Formula & Symmetry & Case & Theory & Average nearest-neighbor distance [angstrom] & Film thickness (nucleus to nucleus) [angstrom] & Shortest interatomic distance [angstrom] \\
\hline
ordered Mg0.4Cd0.6S0.2Te0.8 & Cm & (010) face, 9.0 Å thin film & hybrid DFT (HSE06) & 2.647 & 7.417 & 2.398 \\